Calculated properties

[LC-ωPBE] arsenic dangling bond backed by one indium and two gallium atoms in the vicinity of the Al2O3/In0.5Ga0.5As(110) interface, 1.0 Å into the In0.5Ga0.5As from interface 1, the upper (110) face of In0.5Ga0.5As against Al2O3, total charge 0, reaction: As• + H2O → As-OH + H (remark: one path at one site in one model; the released atom ends up bonded, not free; an end point may not be fully relaxed; the climb out of an intermediate well exceeds this barrier; more than one step, with one saddle converged; not checked against measurements): activation energy for the reverse reaction, Ea,r = 0.66 eV
[TASK on r2SCAN+rVV10 geometries] a shorted capacitor of polar (Pca21) HfO2 (001) between Re(0001) electrodes, 8 cation planes thick, hcp Re strained to fit the film, abrupt single-domain model, polarization counted from cubic fluorite (remark: the same calculation in HSE06 missed its lab check; the electrode is strained by up to 5.3%): electron injection barrier at the electrode from which the polarization points away = 1.91 eV, n-type Schottky barrier with polarisation pointing towards the interface = 3.36 eV, hole barrier height for polarization directed away from the interface = 4.00 eV, Φp (P pointing toward the interface) = 2.56 eV
[ωB97M-V/SMD//B3LYP-D4] Si nitride Si-N scission by H3PO4 (SiF3-N(SiH3)2 cluster, aqueous phase), microsolvated by 4 extra waters, 1 mol/L etchant, associative route (remark: this method missed its lab check; the change with temperature is unreliable; ωB97M-V's Si-N barriers are far below those from measured etch rates): Gibbs free energy barrier at 80 °C (largest rise from the reactants or any preceding minimum) = 47.2 kJ mol⁻¹, log10 k (Eyring, per bond, k in s⁻¹, 80 °C, 1 M etchant) = 5.9, Gibbs free energy barrier at 160 °C (largest rise from the reactants or any preceding minimum) = 64.4 kJ mol⁻¹, log10 k (Eyring, per bond, k in s⁻¹, 160 °C, 1 M etchant) = 5.2
[HISS] O vacancy with 2 added H atoms near the amorphous SiO2/amorphous InGaZnO4 interface, depth in a-InGaZnO4 = 3.1 Å, relative to interface 2 (remark: one site in one model; the glass itself may hold the carrier; the passivant doesn't stay bonded at the defect; an unsure charge correction; the same calculation in HSE06 missed its lab check): Fermi level above the amorphous InGaZnO4 VBM at which charge states +4 and +2 have equal formation energy = 2.80 eV
[rev-vdW-DF2] hydroxylated monoclinic ZrO2(001), with 7.5 bridging OH per nm², band of the antisymmetric Zr-O stretch of O bonded to Hf and two Zr (mixed with the skeletal bend at Hf bonded to three Cl and three O; one mode per cell) at the reacting site after the step O-H* + HfCl4 → O-HfCl3* + HCl, 1.1 nm² cell (remark: not checked against measurements; the product may have lower forms; less sure, as it couples to atoms that were held): absolute IR intensity A per cell (E-field perpendicular to the surface) = 9.6 km/mol
[LAK on r2SCAN geometries] amorphous GaZnO_x (Ga/Zn = 2/1), O atom (bonded to 1 Ga and 2 Zn; 3.19 Å from the defect) at an O vacancy holding one H (charge -1; as H on metal; the missing O was bonded to 2 Ga and 1 Zn; nearest metals Ga at 1.8 Å, Ga at 1.9 Å, Ga at 3.1 Å, Ga at 3.1 Å and Zn at 3.3 Å) (remark: such values missed their lab check; a learned potential made the glass; metals trap two of the electrons; the sign means little, as η is near 1): electric quadrupole coupling constant C_Q of the O-17 nucleus = -3.64 MHz
[r2SCAN] Fd-3m diamond containing 1.4×10²¹ cm⁻³ of substitutional Bi (0.781% of all C sites), periodic neutral impurities, r2SCAN lattice of the undoped host, spin-orbit coupling neglected (remark: not checked against measurements; its carriers are neither clearly free nor bound): calculated change in Eg with doping (host-like valence edge to host-like conduction edge) = -0.304 eV
[r2SCAN] h-BN in P63/mmc, C on N's site, at the measured lattice, charge +1, atom: B with 2 N at 1.43 Å and 1 C at 1.53 Å, 1.5 Å from the defect: ground-state q_Bader(B) = 2.13 e
[HSE06 ΔSCF on r2SCAN+rVV10 geometries] α-cristobalite SiO2(101) slab terminated by 2.4 Me3SiO and 2.4 OH groups per nm² of surface, C atom (in a molecule with no bond to the surface; bonded to 2 H, O and C; one of 3 alike) of intact adsorbed (3-aminopropyl)triethoxysilane, coverage 0.61 × 10¹⁴ cm⁻² (remark: its lab check passed, but had no case like this; one of several forms of this termination): C 1s binding energy (referenced to the vacuum level of the adsorbate-free surface, calibrated to one measured line) = 291.60 eV
[HSE06] ZnO, Tc incorporated on the Zn sublattice, charge +3, spin 1, about C3v symmetry, nucleus: O with 1 Tc at 1.83 Å and 3 Zn at 2.13 to 2.24 Å, 1.83 Å from the atom with the most spin, mean of 3 alike: isotropic ¹⁷O hyperfine constant A_iso = -3.03 MHz, A_dip(¹⁷O) (A∥ = A_iso + 2A_dip) = -8.83 MHz, ¹⁷O quadrupolar coupling constant CQ = 4.11 MHz, ηQ = 0.78, integrated spin magnetization in the atom's Voronoi volume = 0.084 electrons, local s-channel spin population (PAW-sphere projection) = 0.001 electrons
[r2SCAN+rVV10 on rev-vdW-DF2 geometries] pristine GaN(10-10), ordered monolayer of the amine C10H6F17N (R-NH2 → RNH2*, R = 1H,1H,2H,2H-perfluorodecyl) (remark: this kind of calculation missed its lab check; at one density or more, protons moved, so the layer isn't quite the equation's product): SAM packing density with the lowest energy per adsorbate (2.03 vs 2.43 vs 3.04) = 2.03 molecules/nm²
[r2SCAN] 4H-SiC, pair made of F incorporated on the C sublattice and Ga incorporated on the Si sublattice, 4H polytype, charge +2, on the Si site with 4 C at 1.89 to 1.90 Å and the C site with 4 Si at 1.89 Å, atom: C with 3 Si at 1.85 to 1.88 Å and 1 Ga at 1.93 Å, 1.9 Å from the defect: ground-state q_Bader(C) = -2.49 e, defect-induced change in the Bader charge on carbon = 0.28 e
[HSE06] SiO2 on Si0.75Ge0.25(001) with the in-plane lattice parameter of the Si0.75Ge0.25 fixed to that of Si, Si dangling bond (backed by two Si and one Ge, a model of the Pb1 centre) with added S near the interface, in the Si0.75Ge0.25, 1.0 Å away from interface 1 (remark: one site in one model; the passivant also bonds to other atoms; its rebonding leaves an atom further out short of a bond; its depth differs with its charge): net spin moment, q = 0 = 1 μB, distance from the S atom to its nearest bonded neighbor, Si, in the 0 charge state = 2.097 Å, intrinsic atomic orbital charge, S atom, q = 0 = -0.39 e, largest atomic Hirshfeld spin population, on Ge, charge state 0 = 0.51 μB
[CCSD(T)//ωB97X-D3(BJ)] gaseous Se(NH2)(NEt2), name: amido(diethylamido)selenium (remark: not checked against measurements): vertical IP = 8.48 eV
[ωB97M-V/C-PCM//B3LYP-D4] reaction of Ge(SiH3)3–SiH3 (model compound for SiGe) with HF and the H3O⁺ ion that cleaves the Ge–Si linkage in water, 3 more waters included explicitly, 1 mol dm⁻³ etchant with its components already associated, proceeds directly with no adduct (remark: this method missed its lab check; the change with temperature is unreliable; a lower path may exist; ωB97M-V's barriers for Ge and SiGe are far above those from measured etch rates): decadic logarithm of the Eyring–Polanyi rate per bond in s⁻¹ at 80 °C with the pre-formed etchant complex at 1 mol dm⁻³ = -17.6
[LAK on r2SCAN geometries] non-crystalline In–Ga–Zn oxide with [In]:[Ga]:[Zn] = 4:2:3, O atom (bonded to 1 In, 1 Ga and 2 Zn; 3.51 Å from the defect) at an O vacancy (charge 0; the missing O was bonded to 2 In and 2 Zn; nearest metals Zn at 1.8 Å, In at 1.9 Å, Zn at 2.1 Å, In at 2.4 Å and Ga at 3.4 Å) (remark: such values missed their lab check; a learned potential made the glass; the sign means little, as η is near 1): electric quadrupole coupling constant C_Q of the O-17 nucleus = 0.94 MHz
[HSE06 ΔSCF on r2SCAN+rVV10 geometries] amorphous InGaZnO4 with 6.9 OH per nm², C atom (in C2H6AlO; bonded to 3 H and C) of the adsorbed product of the step O-AlEt2* + H2O → O-AlEt(OH)* + C2H6 (earlier: AlEt3 monomer binds at O-H and loses Et as C2H6), coverage 0.86 per nm² (remark: not checked against measurements; one small patch, and a learned potential made the glass; the surface is metastable, as it has a lower form; the product may have lower forms): C 1s XPS chemical shift vs. C bonded to 3 H and one C in gaseous triethylaluminium = -1.17 eV
[ωB97M-V//ωB97X-D3(BJ)] gas-phase reaction HfF4 + H2O2 → Hf(OOH)F3 + HF (remark: this method missed its lab check on transition metals' reaction enthalpies): molar reaction enthalpy ΔrH at T = 298 K = 28.5 kJ mol⁻¹, free enthalpy of reaction ΔrG at 100 °C and 1 bar = 29.9 kJ mol⁻¹, free enthalpy of reaction ΔrG at 200 °C and 1 bar = 30.4 kJ mol⁻¹, free enthalpy of reaction ΔrG at 300 °C and 1 bar = 30.7 kJ mol⁻¹, free enthalpy of reaction ΔrG at 400 °C and 1 bar = 30.9 kJ mol⁻¹
[LAK on r2SCAN geometries] amorphous InZnO_x (In/Zn = 5/1), O atom (bonded to 3 In and 1 Zn at 1.96 to 2.22 Å), defect-free quenched configuration #3 (remark: such values missed their lab check; a learned potential made the glass): electric quadrupole coupling constant C_Q of the O-17 nucleus = -2.03 MHz
[r2SCAN+rVV10] shorted ferroelectric capacitor with P4mm PbZr0.5Ti0.5O3(001) meeting the terminal Ir plane of IrAl(001) at both interfaces, 17 cation planes thick, ending in PbO, ordered alloy, CsCl-type IrAl strained to fit the film, abrupt single-domain model, planes counted from the interface that the polarization points away from (remark: not checked against measurements; the electrode is strained by up to 5.7%): polar cation–anion off-centring along the film normal in cation layer 13 = 0.49 Å, polar cation–anion off-centring along the film normal in cation layer 14 = 0.37 Å, polar cation–anion off-centring along the film normal in cation layer 15 = 0.48 Å, polar cation–anion off-centring along the film normal in cation layer 16 = 0.39 Å, polar cation–anion off-centring along the film normal in cation layer 17 = 0.33 Å
[r2SCAN] amorphous Ga2O3, Ga atom (bonded to 4 O; to 5 O without the defect; 2.74 Å from the defect) at interstitial H (charge -1; as H on metal; nearest metals Ga at 1.5 Å, Ga at 2.2 Å, Ga at 2.7 Å, Ga at 2.8 Å and Ga at 2.9 Å) (remark: not checked against measurements; a learned potential made the glass; usually not the lowest form at this charge; without the cell's charged background, about 0.2 eV higher per unit of positive charge; with the core hole its sign may differ): Ga 1s BE shift (initial state only) vs. mean Ga BE of the defect-free film = 0.43 eV, initial-state contribution to the Ga 1s binding energy shift, referenced to the same atom with no defect present = 0.00 eV
[LAK on r2SCAN geometries] amorphous In-Ga oxide (In:Ga = 1:5), O atom (bonded to 1 In and 2 Ga; 3.45 Å from the defect) at an O vacancy (charge +2; the missing O was bonded to 3 Ga; nearest metals Ga at 2.1 Å, Ga at 2.5 Å, Ga at 2.8 Å, Ga at 3.1 Å and Ga at 3.2 Å) (remark: such values missed their lab check; a learned potential made the glass; the sign means little, as η is near 1): electric quadrupole coupling constant C_Q of the O-17 nucleus = 4.89 MHz
[r2SCAN molecular dynamics] reconstructed OH-terminated amorphous Al2O3 after addition of HF at 5.4 per nm², recoil ejection of AlF2 from the surface, outward-normal kick to AlF2 (2× Al-O, 1× Al-F surface bonds, Al at −1.29 Å relative to the highest atom), 1.11 nm² cell area, 0 K, one trajectory, 10.2 eV recoil, fragment comprising the kicked atoms and ligands that remained bound to them, less any that dissociated (remark: may be off, as the trajectory didn't conserve energy well; a learned potential made the glass): vertical rise of the escaping fragment at 135.04 fs = 3.51 Å, vertical rise of the escaping fragment at 165.04 fs = 4.02 Å, vertical rise of the escaping fragment at 189.19 fs = 4.50 Å, vertical rise of the escaping fragment at 221.09 fs = 5.01 Å, vertical rise of the escaping fragment at 269.17 fs = 5.51 Å
[HSE06] InP, pair made of S incorporated on the P sublattice and an In vacancy, charge 0, spin 1, about Cs symmetry, nucleus: In with 4 P at 2.54 to 2.56 Å, 2.55 Å from the atom with the most spin, mean of 2 alike (remark: the ground state is unsure): integrated spin magnetization in the atom's Voronoi volume = 0.003 electrons, local s-channel spin population (PAW-sphere projection) = -0.005 electrons, p-orbital spin population in the atom's PAW sphere = -0.005 electrons, d-projected spin magnetization within the atom's PAW sphere = 0.009 electrons